Computed values

Σ51 (551)[1-10] symmetric tilt grain boundary in diamond-cubic Si
functional: GGA-PBEsol
remark: not checked against measurements
GB energy: 0.434 J m⁻²

the (211) twin boundary in C11b WSi2
functional: RPBE
remark: not checked against measurements
GB energy: 1.431 J m⁻²

the Σ17 (223)[1-10] symmetric tilt grain boundary in bcc Nb
functional: GGA-PBEsol
remark: the same calculation in r2SCAN missed its lab check
GB energy: 1.005 J m⁻²

Σ17 (223)[1-10] symmetric tilt grain boundary in L12 Al3Sc
functional: GGA-PBEsol
remark: not checked against measurements
GB energy: 0.799 J m⁻²

the (012) twin boundary in C54 TiSi2, with a the shortest axis and c the longest
functional: r²SCAN
remark: not checked against measurements
GB energy: 1.389 J m⁻²
excess volume per area, ΔV/A: 0.17 Å

Σ19 (331)[1-10] symmetric tilt grain boundary in rock-salt TaC
functional: GGA-PBEsol
remark: not checked against measurements
GB energy: 2.057 J m⁻²

asymmetric 52.2° grain boundary (3 -4 0)/(2 -11 10) (Σ75) in fcc Cu
functional: r²SCAN
remark: not checked against measurements; may depend on the cell's size
GB energy: 0.93 J m⁻²

asymmetric 19.1° tilt grain boundary about [0001], (2 -3 1 0)/(1 -1 0 0) in hcp Ru
functional: GGA-PBEsol
remark: not checked against measurements
GB energy: 2.14 J m⁻²